DFT results

Within r2SCAN, interstitial H near the interface of HfO2/SiO2 on Si(001) (1.3 Å from the second SiO2/HfO2 interface, numbered 3, into amorphous HfO2, charge +1 bonded to 1 O, charge -1 bonded to 2 Hf) (remark: one site in one model; shallow levels aren't counted; includes a wider rearrangement of the stack) is found to have a stable charge state at the Si VBM of 1 e and a stable defect charge at the n-type limit of the Si gap (EF = E_CBM) of -1 e.
a vacancy on an O site with F incorporated, near the interface of SiO2 on Si(001) (structure model 3) (0.3 Å from interface 1 on the Si side) was studied in r2SCAN (remark: one site in one model; shallow levels aren't counted), where its stable charge state at the Si VBM equals 1 e and its stable defect charge at the n-type limit of the Si gap (EF = E_CBM) equals -1 e.
an O vacancy with added 2 H near the interface of Hf0.5Zr0.5O2/SiO2 on Si(001) (0.1 Å into the amorphous SiO2 from interface 2, the first interface of SiO2 with Hf0.5Zr0.5O2) was studied in r2SCAN (remark: one site in one model; shallow levels aren't counted), where its stable charge state at the Si VBM equals 2 e and its stable defect charge at the n-type limit of the Si gap (EF = E_CBM) equals 0.00 e.
Hf substituting for Si near the interface between HfO2 and Si(001) (0.4 Angstrom into the amorphous HfO2 layer from interface 2, the lower Si(001) surface facing HfO2, site bonded to 2 O + 2 Si) was studied in HISS (remark: one site in one model; shallow levels aren't counted; includes a wider rearrangement of the stack), where its stable charge state at the Si VBM equals 2 e and its stable defect charge at the n-type limit of the Si gap (EF = E_CBM) equals 0.00 e.
Within HISS, V_Si near the interface of ZrO2 over SiO2 on Si(001) (SiO2/Si(001) interface 1 at the upper face of the Si, 1.7 Å deep in Si, site with Si coordination number 4) (remark: one site in one model; shallow levels aren't counted; a nearby site is lower; a lower state of another sort isn't counted; the defect moves or rebonds away from this site; includes a wider rearrangement of the stack) is found to have a stable charge state at the Si VBM of 2 e and a stable defect charge at the n-type limit of the Si gap (EF = E_CBM) of -1 e.
a Si vacancy with added 3 H near the interface of Si3N4 on Si(001) (1.2 Å into the Si from interface 1) was studied in TASK (remark: one site in one model; shallow levels aren't counted), where its stable charge state at the Si VBM equals 0.00 e and its stable defect charge at the n-type limit of the Si gap (EF = E_CBM) equals -1 e.